cubic Ga1 Ir7 [No. 225], zinc-on-gallium substitution, 1 in 4 by LDA → density of states within about 0.4 eV of the Fermi level 0.801 states/eV per atom
monoclinic H4 Lu1 O4 Sc3 Se4 [No. 8] by PBEsol → hole mass (harmonic mean over directions) 0.636 m_e, energy of mixing from LuHOSe and ScHOSe in the P21/m structure 3.387 meV/atom